Simulation summary

Task: estimate the r2SCAN ΔSCF on r2SCAN+rVV10 geometries result for an O atom (bonded to C and Al; accepting 2 H bonds from O) of intact adsorbed AlMe2(OiPr) on β-Si₃N₄(0001) surface with 6.0 OH and 6.0 NH groups per nm² (coverage 0.67 per nm²) (remark: not checked against measurements; the surface is metastable, as it has a lower form).
Answer: ΔBE(O 1s) vs. O bonded to C and Al in AlMe2(OiPr)(g) -0.10 eV, initial-state part of the O 1s shift (relative to O bonded to C and Al in gaseous AlMe2(OiPr)) 1.06 eV and final-state (screening) part of the O 1s shift (relative to O bonded to C and Al in gaseous AlMe2(OiPr)) -1.16 eV

Task: estimate the PBEsol ΔSCF on HSE06 geometries result for an O atom (bonded to 2 Si at 1.62 to 1.65 Å with an angle of 137°; 2.3 Å from the defect's centre; 1.9 Å into the amorphous SiO2 from the interface) at a Si dangling bond (backed by three O) with added Br (charge 0; 2.9 Å into the amorphous SiO2 from the interface) in a stack of SiO₂ layer on the (001) surface of silicon (remark: atoms' shifts narrowly missed their lab check; one small model of the interface).
Answer: O 1s CLS vs. mean BE inside defect-free a-SiO₂ -0.39 eV, oxygen 1s chemical shift excluding final-state screening, referred to the average photoemission line inside the amorphous SiO₂ film without the defect 0.30 eV and screening contribution to the O 1s binding-energy shift with respect to the average inside the a-SiO₂ without the defect -0.69 eV

Q: What does PBEsol ΔSCF on HSE06 geometries give for an O atom (bonded to 3 Zr at 2.02 to 2.09 Å; 2.3 Å from the defect's centre; 5.2 Å into the amorphous Hf0.5Zr0.5O2 from the interface) at an O vacancy (charge 0; 5.6 Å into the amorphous Hf0.5Zr0.5O2 from the interface) in a stack of all-amorphous Hf₀.₅Zr₀.₅O₂-on-SiO₂ stack (remark: atoms' shifts narrowly missed their lab check; one small model of the interface; includes a wider rearrangement of the stack)?
A: The O 1s core-level shift relative to the same atom in the defect-free structure is 0.05 eV, the initial-state part of the defect-induced O 1s BE shift (same atom, with vs. without the defect) is 0.16 eV and the O 1s ΔBE, final-state part (with defect minus without, same atom) is -0.11 eV.

Q: What does r2SCAN ΔSCF give for the complex formed by a tungsten substitutional on hafnium and a tin substitutional on hafnium in baddeleyite-type HfO₂ (charge +2, atom: O with 1 W at 2.04 Å, 1 Sn at 2.09 Å and 1 Hf at 2.14 Å, 2.0 Å from the defect) (remark: such values missed their lab check)?
A: The O 1s binding energy shift with respect to the corresponding site in the pristine bulk is 0.94 eV, the O 1s XPS chemical shift vs. the mean of all oxygen sites in the defect-free crystal is 0.70 eV, the initial-state term of ΔEB(O 1s) (defective minus perfect crystal, same site) is 1.24 eV and the core-hole screening component of the oxygen 1s XPS chemical shift vs. the same crystallographic site in the defect-free crystal is -0.30 eV.

Q: What does r2SCAN ΔSCF on HSE06 geometries give for an O atom (bonded to 1 H at 1.00 Å and 1 Si at 1.61 Å with an angle of 112°; bonded to the added H; 2.0 Å into the amorphous SiO2 from the interface) at interstitial H (charge -1; 1.2 Å into the amorphous SiO2 from the interface) in a stack of SiO₂/4H-SiC(11̄00) interface (remark: atoms' shifts narrowly missed their lab check; one small model of the interface; its carriers may lie in a trap of the stack's own; the H stays a proton, with its electrons on the stack's own atoms)?
A: The O 1s core-level shift relative to the same atom in the defect-free structure is -1.62 eV.

Task: estimate the PBEsol ΔSCF on HSE06 geometries result for an O atom (bonded to 1 H at 1.00 Å and 2 Al at 1.85 to 1.92 Å; bonded to the added H; 2.6 Å into the amorphous Al2O3 from the interface) at an O vacancy with added 2 H (charge +2; 1.8 Å into the amorphous Al2O3 from the interface) in a stack of all-amorphous Al₂O₃-on-SiO₂ stack (remark: atoms' shifts narrowly missed their lab check; one small model of the interface; includes a wider rearrangement of the stack).
Answer: O 1s core-level shift relative to the same atom in the defect-free structure 2.42 eV, initial-state part of the defect-induced O 1s BE shift (same atom, with vs. without the defect) 2.15 eV and O 1s ΔBE, final-state part (with defect minus without, same atom) 0.27 eV

Task: estimate the LAK ΔSCF on r2SCAN geometries result for an O atom (of a hydroxyl; neighbours Zn at 2.04 Å (which has 4 O), In at 2.15 Å (5 O), In at 2.28 Å (4 O); H at 1.005 Å; 1.01 Å from the defect) at interstitial H (charge -1; as a hydroxyl; nearest metals In at 2.4 Å, In at 2.6 Å, Zn at 2.6 Å, Zn at 2.8 Å and Ga at 2.9 Å) in amorphous InGaZnO4 (cooled at 270 K/ps) (remark: a learned potential made the glass; it may ionize in a larger cell; metals trap two of the electrons, and in HSE06 such forms are almost never as stable as charge +1; includes a lasting rearrangement of the glass; without the cell's charged background, about 0.2 eV higher per unit of positive charge).
Answer: O 1s core-level shift (CLS) from the mean O binding energy in the pristine film 0.96 eV

Q: What does PBEsol ΔSCF on r2SCAN+rVV10 geometries give for an O atom (in C7H9MgO3; bonded to 2 O) of the adsorbed product of the step O-Mg(EtCp)* + O3 → O-Mg(EtCpO3)* (earlier: Mg(EtCp)2 binds at O-H and loses EtCp as EtCpH) on low-cristobalite SiO₂ (101) facet terminated by single silanols at 4.9/nm² (coverage 0.61 per nm²) (remark: not checked against measurements; the product may have lower forms; less sure, as electrons probably drifted into a level that the hole pulls down)?
A: The oxygen 1s core-level binding-energy shift relative to O bonded to 2 O in gaseous O₃ is -8.31 eV.

Q: What does HSE06 ΔSCF on r2SCAN geometries give for the complex formed by an oxygen vacancy and a lanthanum substitutional on zirconium in zircon-type ZrSiO₄ (charge +1, atom: O with 2 Si at 1.65 to 1.75 Å and 1 Zr at 2.33 Å, 4.2 Å from the defect) (remark: such values missed their lab check)?
A: The ΔEB(O 1s) relative to the perfect crystal is 1.64 eV.

Q: What does r2SCAN ΔSCF on HSE06 geometries give for an O atom (bonded to 1 H at 0.97 Å and 3 Hf at 2.21 to 2.83 Å; bonded to the added H; 1.8 Å into the amorphous HfO2 from the interface) at an O vacancy with added H (charge +3; 0.9 Å into the amorphous HfO2 from the interface) in a stack of amorphous HfO2 on amorphous SiO2 (remark: atoms' shifts narrowly missed their lab check; one small model of the interface; includes a wider rearrangement of the stack; atoms move off their sites; the passivant doesn't stay bonded at the defect)?
A: The O 1s core-level shift relative to the same atom in the defect-free structure is 2.32 eV.

Q: What does RPBE ΔSCF on r2SCAN+rVV10 geometries give for an O atom (bonded to H and C; donating an H bond to O) of intact adsorbed 2,2,6,6-tetramethyl-3,5-heptanedione (enol) on Cu(111) (clean surface) (coverage 0.67 per nm²) (remark: not checked against measurements)?
A: The core-level O 1s binding-energy shift (relative to O bonded to H and C in gaseous Hthd, after adding the adsorbate-free surface's work function) is -0.75 eV.

Q: What does HSE06 ΔSCF on r2SCAN geometries give for an O atom (neighbours Ga at 1.78 Å (which has 4 O), Ga at 1.86 Å (4 O), Ga at 2.10 Å (5 O); 2.37 Å from the defect) at an O vacancy holding one H (charge +1; as H on metal; the missing O was bonded to 3 Ga; nearest metals Ga at 1.9 Å, Ga at 2.2 Å, Ga at 2.2 Å, Ga at 3.2 Å and Ga at 3.4 Å) in am-Ga₂O₃ (remark: not checked against measurements; a learned potential made the glass; without the cell's charged background, about 0.2 eV higher per unit of positive charge)?
A: The O 1s core-level shift (CLS) from the mean O binding energy in the pristine film is 0.26 eV.